{"formula": "tetragonal AlZnPt2Y", "sg": "I-4m2, no. 119", "xc": "DFT (r2SCAN)", "reflectivity at 450 nm [%]": 38, "reflectivity at 550 nm [%]": 61, "reflectivity at 633 nm [%]": 71, "reflectivity at 650 nm [%]": 70}
{"formula": "orthorhombic TeS", "sg": "P2_12_12_1, no. 19", "xc": "r²SCAN+rVV10", "5s orbital population per Te atom (occupied states)": 1.9, "occupied Te 5s band center relative to the valence band maximum [eV]": -11.19, "5p orbital population per Te atom (occupied states)": 3.7, "occupied Te 5p band center relative to the valence band maximum [eV]": -3.18, "3p orbital population per S atom (occupied states)": 4.4, "occupied S 3p band center relative to the valence band maximum [eV]": -3.32}
{"formula": "orthorhombic NpPt3Cs2S6", "sg": "Fmmm, no. 69", "xc": "r²SCAN+rVV10", "average volume per atom [Å^3/atom]": 25.8}
{"formula": "monoclinic Ti8C2N", "sg": "C2/m, no. 12", "xc": "DFT (r2SCAN)", "formation enthalpy [eV/atom]": -0.72}